First-principles data

* NaLiTaNbO6 (C2): SevenNet-l3i5 (machine-learned potential) (remark: doubtful: the cell and its end members may not have kept one structure) enthalpy of mixing ΔH_mix from the C2 end members Li2TaNbO6 and Na2TaNbO6 -2.733 meV atom⁻¹